CsCaBr3 [Cmcm, orthorhombic], (100) slab, 8.6 Å slab by DFT (r2SCAN) => surface energy per unit area 0.32 J m⁻²
CsPH [P1, triclinic], V_H^{0} center (3-fold site), 36-atom supercell, referenced to the pure elements by vdW-DF-cx (remark: doubtful: it includes the strain energy of another functional's geometry) => formation energy 0.69 eV
ZrNbTe4 [C2/m], sheet, 1 layer by r2SCAN+D3(BJ) => average nearest-neighbor distance 2.836 angstrom, thickness excluding van der Waals radii 3.650 angstrom, a-axis length 3.824 angstrom, unit-cell parameter b 6.623 angstrom
MgPb3SnS5 [R3m, rhombohedral], (11-20) slab, 4.0 Å slab by DFT (PBEsol) => calculated electronic band gap 1.98 eV
Zr2TaGe2 [P4/mbm, tetragonal], (100) slab, 6.9 Å slab by hybrid DFT (HSE06) (remark: doubtful: it includes the strain energy of another functional's geometry) => surface energy per unit area 2.57 J m⁻²
MgIn2HfO6 [R3], neutral O vacancy (site 1 of 2), 40-atom cell, from the pure elements by DFT (r2SCAN) => formation energy 4.76 eV
Co2Pd6Ni [Fmmm, orthorhombic], (100) slab, 3.8 Å slab by DFT (r2SCAN) => N(E) within ~0.2 eV of E_F 0.907 states/eV per atom, spin polarisation in the vicinity of the Fermi level -60.16 %, largest on-site spin moment 2.326 μ_B
TiMo2Se6 [P3m1, trigonal] by r2SCAN+rVV10 => N(E) within ~0.4 eV of E_F 0.186 states/eV per atom
Ta5Al3C [P-31m], Zn substituting for Al, 1 in 18 by HISS => N(E) within ~0.4 eV of E_F 0.271 states/eV per atom
Ni6Sn4InBi [Amm2, orthorhombic] by DFT (r2SCAN) => volume 17.4 Å3/atom
ordered InSe0.5S0.5 [P3m1, trigonal], Br_Se center (site 2 of 3), 1 in every 9 substituted by r2SCAN+D3(BJ) => a-axis length 3.952 angstrom, unit cell dimension c 24.94 angstrom, ⟨d_NN⟩ (dopant site, 3-fold coordination) 2.822 angstrom, per-atom volume change ΔV/V_0 0.624 %
SrYAgSe3 [Cmcm, orthorhombic], Br_Se center (5-fold site), 1 in every 18 substituted by r2SCAN-L => calculated maximum gap around the Fermi energy 1.685 eV, calculated HOMO-LUMO gap 0.000 eV
Zn3Se2Te [P3m1], neutral Cu interstitial, 24-atom cell by DFT (LDA) (remark: doubtful) => net spin magnetization integrated over the cell 0.000 μ_B, largest on-site spin moment 0.000 μ_B
NaLiCuAs [Ama2, orthorhombic] by DFT (PBEsol) => elastic Debye temperature θ_D 282.1 K, frequency of the highest optical mode at Γ in the computed cell 312.0 1/cm
Mo3Co2NiSi3 [P3m1, trigonal], (11-20) slab, 5.7 Å slab by DFT (PBEsol) => surface energy per unit area 2.18 J m⁻²
CaCuBN [P4/nmm] by r2SCAN+SOC => N(E) within ~0.4 eV of E_F 0.250 states/eV per atom